First-principles data

r²SCAN run on interstitial C at the Σ3 (111)[1-10] symmetric tilt grain boundary in fluorite NiSi2, most stable interstitial site, one solute atom per 0.88 nm² (remark: not checked against measurements) finished: segregation energy relative to an interstitial site in bulk NiSi2 (negative = favourable) = -1.12 eV
harmonic transition-state theory on RPBE//rev-vdW-DF2 run on reaction Al(N(CH3)2)3I* → Al(N(CH3)2)2I* + N(CH3)2* on Al-terminated θ-CuAl2(001) (remark: DFT didn't follow the whole path) finished: base-10 logarithm of the forward reaction rate constant in s⁻¹ at 200 °C = 7.2, base-10 logarithm of the forward reaction rate constant in s⁻¹ at 300 °C = 8.2, base-10 logarithm of the forward reaction rate constant in s⁻¹ at 400 °C = 8.8, log10 of the reverse rate coefficient in s⁻¹ per surface site at 300 °C, for unit coverages of the reacting species = 3.6
transition-state theory on r²SCAN+rVV10 run on stepped H-covered Si(001)-(2×1) with SB steps of the rebonded type, reaction Si2H6(g) + H* → SiH3* + SiH4(g) (exchange with a surface group; the molecule's Si atom gives one of its own H atoms to the leaving group, and takes the surface's) at a surface Si atom that is rebonded to a step, lateral cell area of 4.73 nm² (remark: not checked against measurements) finished: log10 of the reaction rate per free site in s⁻¹ from the gas at 1 Torr and 400 °C = -8.7, log10 of the reaction rate per free site in s⁻¹ from the gas at 1 Torr and 600 °C = -6.0, log10 of the reaction rate per free site in s⁻¹ from the gas at 1 Torr and 800 °C = -4.3, log10 of the reaction rate per free site in s⁻¹ from the gas at 1 Torr and 1000 °C = -3.1, lg(k/s⁻¹), adsorbed state → TS, at 400 °C = -0.7, lg(k/s⁻¹), adsorbed state → TS, at 600 °C = 2.4
scalar-relativistic ωB97M-V run on isolated neutral Al–As diatomic system, lowest electronic state found, relative to the separated-atom limit (remark: not checked against measurements) finished: E_int at R = 0.5 Å = 863.0 eV, E_int at R = 0.6 Å = 500.8 eV, E_int at R = 0.7 Å = 288.5 eV, E_int at R = 0.8 Å = 171.1 eV, E_int at R = 0.9 Å = 106.3 eV, E_int at R = 1 Å = 68.76 eV
binary-encounter-Bethe (BEB) theory on Hartree-Fock orbitals with an ωB97M-V threshold run on gaseous NbI2, name: niobium diiodide (remark: not checked against measurements; Hartree-Fock's electronic state may differ from DFT's) finished: ⟨σ_ion v⟩ for Maxwellian electrons at kT_e = 2 eV = 8.9e-16 m³/s, ⟨σ_ion v⟩ for Maxwellian electrons at kT_e = 3 eV = 6.2e-15 m³/s, ⟨σ_ion v⟩ for Maxwellian electrons at kT_e = 5 eV = 3.4e-14 m³/s, ⟨σ_ion v⟩ for Maxwellian electrons at kT_e = 10 eV = 1.4e-13 m³/s
r²SCAN+rVV10 run on a single Ru adatom on Ti(0001) under 1.5% of biaxial compression (remark: this method missed its lab check on metal adatoms) finished: energy of adsorption from the free atom (negative for stable adsorption) = -6.543 eV
HSE06 ΔSCF on r²SCAN geometries run on amorphous In-Zn oxide (In:Zn = 1:3), O atom (neighbours Zn at 2.02 Å (which has 4 O), Zn at 2.03 Å (4 O), Zn at 2.08 Å (4 O), In at 2.17 Å (6 O)), defect-free, quenched sample 4 (remark: not checked against measurements; a learned potential made the glass) finished: core-electron binding energy shift ΔCEBE of O 1s from the O mean in the defect-free film = 0.26 eV
r²SCAN ΔSCF on r²SCAN+rVV10 geometries run on surface-hydroxylated (0001) α-Al2O3 (areal density of bridging OH = 15.3 nm⁻²), surface O atom (bonded to 2 Al, and to Al of the adsorbate; accepting an H bond from O; 0.1 Å above the adsorbate-free surface's top heavy atom) beside the adsorbed product of the step O-H* + AlEt3 → O-AlEt2* + C2H6, coverage = 0.73/nm2 (remark: its lab check passed, but had no case like this; the product may have lower forms) finished: BE(O 1s) relative to E_vac of the surface prior to adsorption (single-line experimental calibration) = 534.05 eV, O 1s binding energy shift relative to the substrate peak = -0.19 eV, O 1s CLS in the initial-state approximation, relative to the substrate peak = -0.45 eV, ΔBE_final(O 1s) vs. substrate peak = 0.26 eV
ωB97M-V//ωB97X-D3(BJ) run on gaseous InH2(tBu), name: (tert-butyl)dihydridoindium finished: C 2p character of the vertically ionized orbital = 50 %, H 1s character of the vertically ionized orbital = 27 %, In 5p character of the vertically ionized orbital = 16 %, root-mean-square radius of the orbital emptied on vertical ionisation = 2.0 Å
RPBE//r²SCAN+rVV10 run on hydroxylated wz-ZnO(0001) with a bridging OH density of 5.6 nm⁻², after HF adsorption to 1.8 nm⁻², reaction HF(g) → HF(surface, split or whole), A = 1.08 nm² per surface cell (remark: not checked against measurements; a rebuilt layer, which a real surface needn't reach; the polar slab has an unscreened field) finished: mean ΔE_rxn from zero up to this coverage = -1.33 eV, average ΔE of reaction over the coverage range from 0.9 per nm² to the present coverage = -1.29 eV
TASK on r²SCAN geometries run on Bi-doped 3C-SiC (F-43m, 7.6×10²⁰ cm⁻³, 1.56% of C sites substituted), periodically repeated neutral dopants, lattice constants fixed at the undoped r2SCAN values, no SOC (remark: not checked against measurements; the valence band edge is ill-defined) finished: shift caused by doping in the lowest of the levels split from the top of the valence band = -0.165 eV, spectral weight of the lowest sublevel of the split valence band edge = 71 %, doping-induced shift of the second-lowest sublevel of the split valence band edge = 0.592 eV, second-lowest-sublevel spectral weight of the split valence band edge Ev = 25 %
r²SCAN run on amorphous In-Ga-Zn oxide (In:Ga:Zn = 4:2:3), Ga atom (bonded to 5 O; 2.33 Å from the defect) at interstitial H (charge +1; as a hydroxyl; nearest metals Ga at 2.3 Å, Zn at 2.4 Å, Ga at 2.8 Å, In at 3.1 Å and Zn at 3.2 Å) (remark: such values missed their lab check; a learned potential made the glass) finished: ⁷¹Ga quadrupole coupling C_Q (eQV_zz/h) = -14.1 MHz, asymmetry ηQ of the quadrupole coupling tensor = 0.32
r²SCAN run on O_i defect in amorphous In-Zn oxide, cation ratio In:Zn = 5:1, at a site where it rests at charge 0 as a peroxide ion, with O bonded to In at 2.19 Å, In at 2.26 Å, In at 2.37 Å, and O bonded to In at 2.18 Å, Zn at 2.20 Å, In at 2.23 Å (remark: a learned potential made the glass; not checked against measurements, and a related check on crystals missed; a single hole may be bound too weakly; one site in one model; a lower form of another sort isn't counted) finished: defect correlation energy U_eff = -0.40 eV
PBEsol on r²SCAN+rVV10 geometries run on perovskite SrTiO3 with 2 substitutional Ta_Ti and 1 V_Sr in 8 formula units, stress-free P2 cell, most stable ordering found, pseudocubic frame with a ≤ b ≤ c (remark: not checked against measurements) finished: mean Born dynamical charge of strontium in the a direction = 2.49 e, average Sr Born charge Z* parallel to b = 2.51 e, mean strontium Born dynamical charge along c = 2.58 e, mean Born dynamical charge of tantalum in the a direction = 7.93 e, average Ta Born charge Z* parallel to b = 8.26 e, mean tantalum Born dynamical charge along c = 7.95 e
transition-state theory on rev-vdW-DF2//r²SCAN+rVV10 run on amorphous HfO2 with 6.7 OH per nm², reaction [C2H3O2]* + Hf(OtBu)4 → OtBu* + [C2H3O2]Hf(OtBu)3* (Hf(OtBu)4 = tetrakis(tert-butoxo)hafnium) at a full inhibitor layer of acetic acid (bound by AcOH + OH* → C2H3O2* + H2O; 6.7 per nm²), less one molecule per cell,, 1.19 nm² cell, gas at 10 Pa (remark: not checked against measurements; crowded by its periodic images; from a constrained structure, not a true saddle; one patch of a glass that a learned potential made; other bonds change too; the product can fall back, so it assumes a further step that takes 1 s; with estimated vibrations) finished: log10(net TOF / s⁻¹) at 150 °C, without competing reactions = -19.9, log10(net TOF / s⁻¹) at 250 °C, without competing reactions = -17.2, log10(net TOF / s⁻¹) at 350 °C, without competing reactions = -16.6
r²SCAN run on InGaZnO4 (amorphous, low density, 4.75 g/cm³), Zn atom (neighbours O at 1.83, 1.88 and 1.88 Å; nearest metal Zn at 2.95 Å; 2.43 Å from the defect) at an O vacancy (charge +2; the missing O was bonded to 2 In and 1 Zn; nearest metals Zn at 2.4 Å, Zn at 2.8 Å, In at 2.9 Å, Ga at 3.9 Å and Zn at 4.0 Å) (remark: not checked against measurements; a learned potential made the glass; includes a lasting rearrangement of the glass; without the cell's charged background, about 0.2 eV higher per unit of positive charge; with the core hole its sign may differ) finished: Zn 1s binding energy shift in the initial-state approximation, relative to the Zn mean in the pristine film = 0.79 eV, Zn 1s binding energy shift without final-state effects, relative to the same atom in the absence of the defect = 0.69 eV